First-principles data

* cubic NaAu3TiTe4 [P-43m]: rMS-RPBEl heat of formation -0.47 eV atom⁻¹
* orthorhombic Ru5Al3 [Cmmm]: PET-OMat-S (machine-learned potential) (remark: not the ground state) heat of formation -0.37 eV atom⁻¹
* trigonal HfPt2S3Se3 [P3m1]: r²SCAN (remark: doubtful: it includes the strain energy of another functional's geometry) heat of formation -0.80 eV atom⁻¹
* rhombohedral Pb3Zn4S5Se2 [R3m]: MACE-MPA-0 (machine-learned potential) heat of formation -0.56 eV atom⁻¹